DFT results

When CaMnAl$_{2}$O$_{6}$ [C2/m] is calculated with r²SCAN+U+rVV10, the formation energy from the elements is -3.0 eV per atom.
When W$_{4}$B$_{6}$O$_{15}$ [R3] is calculated with r²SCAN+U, the bulk elastic modulus is 60 GPa.
When Sn$_{3}$O$_{4}$ [P4$_{2}$/mbc] is calculated with r²SCAN+rVV10, the bulk elastic modulus is 69 GPa.
We ran a learned potential, quasi-harmonic to first order, on a structure that the potential relaxed and DFT didn't on Hf$_{2}$Si [I4/mcm] and found that its average linear thermal expansion coefficient at room temperature (machine-learning potential) is 7.1 ppm/°C, its mean linear thermal expansion coefficient from 300 to 1000 K predicted by a machine-learning potential is 7.5 ppm/°C, its Grüneisen γ (300 K, ML potential) is 1.50, its (∂P/∂T)_V at room temperature from a machine-learned interatomic potential is 3.08 MPa/K, its axial thermal expansivity along a at room temperature using a machine-learned force field is 5.5 ppm/°C and its α$_{b}$ (300 K, MLIP) is 5.5 ppm/°C.